First-principles data

Q: What does DFT (PBEsol) give for Mg2LuNbO6 (R3)?
A: The enthalpy of formation is -2.98 eV atom⁻¹.

Q: What does DFT (r2SCAN) give for monoclinic Cd$_2$HgSSe$_2$TeZn (Pm, no. 6)?
A: The enthalpy of formation is -0.60 eV atom⁻¹.

Task: estimate the DFT (PBEsol) result for monoclinic Mn$_5$S$_4$Se (Cm, no. 8) (remark: not the ground state).
Answer: enthalpy of formation -0.32 eV atom⁻¹

Task: estimate the DFT (PBEsol) result for rhombohedral Be$_3$S$_3$Se$_2$Zn$_2$ (R3m, no. 160).
Answer: enthalpy of formation -0.82 eV atom⁻¹

Q: What does vdW-DF3-opt2 give for MgGa2Se4 (R-3m)?
A: The enthalpy of formation is -0.76 eV atom⁻¹.

Q: What does hybrid DFT (HSE06) give for rhombohedral niobium gallium carbide (R$\bar{3}$m, no. 166) (remark: doubtful: it includes the strain energy of another functional's geometry)?
A: The enthalpy of formation is -0.59 eV atom⁻¹.

Q: What does AM05 give for tetragonal Fe$_7$Ga (I4/mmm, no. 139) (remark: doubtful: it includes the strain energy of another functional's geometry)?
A: The enthalpy of formation is -0.05 eV atom⁻¹.

Q: What does DFT (PBEsol) give for monoclinic GaInN$_4$SnZn (Pm, no. 6)?
A: The enthalpy of formation is -0.11 eV atom⁻¹.

Q: What does hybrid DFT (HSE06) give for rhombohedral AgAsO$_3$ (R$\bar{3}$, no. 148)?
A: The enthalpy of formation is -0.94 eV atom⁻¹.

Task: estimate the WC result for tetragonal La$_3$SrZn$_2$ (P4/mmm, no. 123) (remark: doubtful: it includes the strain energy of another functional's geometry).
Answer: enthalpy of formation -0.13 eV atom⁻¹

Q: What does DFT-LDA give for rhombohedral F$_2$HTl (R$\bar{3}$m, no. 166) (remark: doubtful: it includes the strain energy of another functional's geometry)?
A: The enthalpy of formation is -1.85 eV atom⁻¹.

Task: estimate the optB86b-vdW result for monoclinic CGe$_3$SiSn$_3$ (Pm, no. 6) (remark: doubtful: it includes the strain energy of another functional's geometry).
Answer: enthalpy of formation 0.40 eV atom⁻¹

Q: What does GAM give for hexagonal IrNbZn (P$\bar{6}$m2, no. 187)?
A: The enthalpy of formation is -0.22 eV atom⁻¹.

Task: estimate the DFT (r2SCAN) result for Ba3As6N8O6 (P-3).
Answer: enthalpy of formation -0.96 eV atom⁻¹

Q: What does SevenNet-0+D3(BJ) (machine-learned potential) give for rhombohedral LaLiO$_6$Sn$_2$ (R3, no. 146)?
A: The enthalpy of formation is -2.25 eV atom⁻¹.

Q: What does PET-OMAD-S (machine-learned potential) give for rhombohedral GaPSZn (R3m, no. 160)?
A: The enthalpy of formation is -0.60 eV atom⁻¹.

Task: estimate the optB88-vdW result for Ag2TeI6 (P-31m).
Answer: enthalpy of formation -0.58 eV atom⁻¹

Q: What does BEEF-vdW give for tetragonal CaGeHPt (P4/nmm, no. 129)?
A: The enthalpy of formation is -0.63 eV atom⁻¹.

Q: What does BLYP give for Te2SeSO8 (Cm) (remark: doubtful: it includes the strain energy of another functional's geometry)?
A: The enthalpy of formation is -0.90 eV atom⁻¹.

Q: What does DFT (r2SCAN) give for tetragonal Pb$_4$S$_5$Zn (I4, no. 79)?
A: The enthalpy of formation is -0.66 eV atom⁻¹.

Task: estimate the DFT (r2SCAN) result for orthorhombic Al$_2$Co$_2$LaPt (Cccm, no. 66).
Answer: enthalpy of formation -0.55 eV atom⁻¹

Task: estimate the SevenNet-0 (machine-learned potential) result for orthorhombic Al$_3$AsBSb$_3$ (Amm2, no. 38).
Answer: enthalpy of formation -0.04 eV atom⁻¹

Task: estimate the PET-MAD-S 1.6 (machine-learned potential) result for orthorhombic CaGa$_2$Mg$_4$Sn$_2$Sr (Amm2, no. 38).
Answer: enthalpy of formation -0.44 eV atom⁻¹

Q: What does DFT (r2SCAN) give for Zr6C3N2 (C2/m)?
A: The enthalpy of formation is -1.40 eV atom⁻¹.